Simulation summary

With revTPSS, we obtain for Mg2Ti3In in Amm2 (remark: doubtful: it includes the strain energy of another functional's geometry) a mixing energy relative to Ti5In and Mg5In in the Amm2 structure of 151.8 meV/atom.